Calculated properties

| Formula | Symmetry | Functional | Real part of the relative permittivity at 633 nm | ε″(633 nm) |
|---|---|---|---|---|
| Pd₉Au₂Sn | P4/mmm, no. 123 | r²SCAN | -11 | 17 |